{"compound": "O interstitial in amorphous InGaZnO4 (cooling rate 270 K/ps)", "system": "where the defect of charge 0 is a peroxide species, first O coordinated to Ga at 1.95 Å and Zn at 2.02 Å, second to Zn at 1.95 Å and In at 2.15 Å", "method": "HISS", "remark": "a learned potential made the glass; not checked against measurements, and a related check on crystals missed; a single hole may be bound too weakly; one site in one model", "charge-state transition level (0/-1) under the CBM [eV]": 1.00, "charge-state transition level (-1/-2) under the CBM [eV]": 1.77, "charge-state transition level (0/-1) referenced to the VBM [eV]": 2.42, "charge-state transition level (-1/-2) referenced to the VBM [eV]": 1.66}